DFT results

W2MoVO8 (Cmmm), (010) surface, 6.8 Å film by r2SCAN meta-GGA (remark: doubtful) -> mean NN distance 1.926 angstrom, film thickness t from the outermost nuclear positions 6.821 angstrom, minimum distance between any two atoms 1.859 angstrom